Computed values

- InP (F-43m) with C on 6.25% of the In sites (1.2×10²¹ cm⁻³), periodic array of neutral dopants, at the undoped r2SCAN+rVV10 lattice, site symmetry 3m, no spin-orbit coupling: LAK on r2SCAN geometries (remark: not checked against measurements; another form is close in energy, and other methods may prefer it; one dopant per cell can't show mixed charge states) host-band free-carrier density normalised to the dopant density 0.00
- Ca-substituted perovskite BaTiO3 (1 Ca on Ba sites per 8 formula units), under stress-free conditions: r2SCAN+rVV10 (remark: not checked against measurements) ΔEf w.r.t. 0.875 BaTiO3 + 0.125 CaTiO3 (both perovskite) 65 meV per formula unit
- ferroelectric LiNbO3 (R3c), In on Li's site: DD-RSH-CAM In–O nearest-neighbour bond length for charge +2 2.09 Å, In off-site displacement, q = +2 0.06 Å, In–O nearest-neighbour bond length for charge +1 2.08 Å, In off-site displacement, q = +1 0.03 Å
- amorphous Al2O3 with 7.2 OH per nm², reaction O-[C3H9Si]* + MoO2Cl2 → O-MoO2Cl* + [C3H9Si]Cl at a full inhibitor layer of (diethylamino)trimethylsilane (bound by SiMe3(NEt2) + H* → SiC3H9* + C4H11N; 2.7 per nm²), less one molecule per cell,, 1.11 nm² cell, gas at 10 Pa: transition-state theory on rev-vdW-DF2//r2SCAN+rVV10 (remark: not checked against measurements; one patch of a glass that a learned potential made; the slab has a lower form; with estimated vibrations) log10 of the net rate per site in s⁻¹ at 250 °C, ignoring competing reactions -5.3, log10 of the net rate per site in s⁻¹ at 400 °C, ignoring competing reactions -4.5, log10 of the net rate per site in s⁻¹ at 550 °C, ignoring competing reactions -4.0
- IGZO (P2/m, monoclinic), F_i–F_i complex, Ga and Zn ordered in rows, charge -1, spin 1/2, about Cs symmetry, nucleus: In with 6 O at 2.14 to 2.24 Å, 3.12 Å from the atom with the most spin: PBEsol on HSE06 geometries (remark: this charge is never the stable one; the sign means little, as η is near 1) CQ(¹¹⁵In) 165 MHz
- pristine RuAl(110), F atom (bonded to C; one of 6 alike) of intact adsorbed hexafluoroacetylacetone (enol), coverage = 1.00/nm2: r2SCAN+rVV10 interatomic distance between bonded F and C atoms 1.34 Å, perpendicular height above the outermost heavy atom of the adsorbate-free substrate 3.0 Å
- In-Ga-Zn oxide (amorphous, 1:3:2 metal atomic ratio), Ga atom (bonded to 4 O; 3.22 Å from the defect) at an O vacancy (charge 0; the missing O was bonded to 2 In and 1 Ga; nearest metals In at 1.6 Å, Ga at 1.9 Å, In at 2.0 Å, Ga at 3.2 Å and Ga at 3.2 Å): DFT (r2SCAN) (remark: such values missed their lab check; a learned potential made the glass) ⁷¹Ga quadrupolar coupling constant C_Q 22.8 MHz, asymmetry parameter η of the electric field gradient tensor 0.86
- Sr-substituted polar orthorhombic HfO2 with Sr on 9.38% of cation sites and 4.69% of the O sites vacant to compensate it, zero stress, single Hf29Sr3O61 SQS, single domain, axis 1 ∥ long axis, axis 3 ∥ P (fluorite reference): r2SCAN+rVV10 (remark: the polar phase is strongly distorted; functionals disagree widely) piezoelectric tensor component e33 at fixed internal coordinates 0.40 C m⁻², ion-relaxation contribution to e33 -0.96 C m⁻²
- Mo in place of Nb at the 180° domain wall on (11-20) in R3c LiNbO3, the Y wall, charge +1, defect at (0.5, 0.5, 0.5) of the non-polar parent's rhombohedral cell, one defect per 82 Å² of wall: r2SCAN on r2SCAN+rVV10 geometries (remark: not checked against measurements) clean-wall barrier for an equal wall area 0.214 eV
- the reactant complex of the gas-phase addition MoO2I2 + CH3OH → MoO(CH3O)(OH)I2, singlet: PW6B95-D3(BJ)//ωB97X-D3(BJ) (remark: not checked against measurements) 298 K enthalpy referenced to the isolated reactants -38.7 kJ/mol
- O-deficient, Ba-doped monoclinic HfO2 (P21/c), 3.12% of cation sites holding Ba and 1.56% of O sites empty for charge neutrality, +2% biaxial strain relative to the polar phase's (001) plane, lowest-energy orientation for this phase, one Hf31BaO63 SQS cell: HSE06 on r2SCAN+rVV10 geometries (remark: not checked against measurements) theoretical Eg (counting any defect levels) 5.63 eV
- an O vacancy near the interface of amorphous HfO2 on amorphous InGa3Zn2O8, 1.4 Å into the amorphous InGa3Zn2O8 from interface 1, at a site bonded to 2 Ga + 1 Hf, Fermi level at the VBM of amorphous InGa3Zn2O8, against O2 molecules: DFT (r2SCAN) (remark: one site in one model; includes a wider rearrangement of the stack; not checked against measurements) defect formation energy in charge state +1 1.60 eV
- In-Ga-Zn oxide (amorphous, 10:1:1 metal atomic ratio), Zn atom (bonded to 5 O; 3.62 Å from the defect) at an O vacancy (charge 0; the missing O was bonded to 4 In; nearest metals In at 1.7 Å, In at 2.3 Å, In at 2.6 Å, In at 2.7 Å and Ga at 3.4 Å): HSE06 on r2SCAN geometries (remark: such values missed their lab check; a learned potential made the glass; it may ionize in a larger cell) ⁶⁷Zn C_Q 16.4 MHz
- single Co atom on free-standing ML 1T-HfS2 with a top-bottom S vacancy pair at the shortest possible separation: rev-vdW-DF2 on r2SCAN+rVV10 geometries (remark: not checked against measurements) cross-layer diffusion barrier starting at the landing site 1.64 eV
- SiH2Cl2(ads) → SiHCl2(ads) + H(ads) on TiSi2(111) (C54 phase, Si termination, Cl precoverage 10.3 nm⁻²), lateral cell area: 1.36 nm²: harmonic transition-state theory on optB88-vdW//rev-vdW-DF2 (remark: the same calculation in rev-vdW-DF2 missed its lab check on clean surfaces' barriers; the surface itself rearranges; the layer rearranges into a higher form than its reference, and a lower one may exist; an adsorbed state may be short-lived; the layer rearranges into a lower form than its reference; the layer has a lower arrangement that the search missed; counts from the reactant's rearranged layer; the top may be too high, as its layer is in a higher form than the reactant's; may include a further rebuilding of the surface) log₁₀(k_−1/s⁻¹), reverse step, per site with θ = 1 for each reacting adsorbate, T = 300 °C -1.3
- electron-induced loss of a singly charged chlorine cation from gas-phase IrCl(CO) leaving neutral Ir(CO) and 2 free electrons: ωB97M-V//ωB97X-D3(BJ) (remark: not checked against measurements) thermodynamic energy threshold E_thr at 0 K 16.49 eV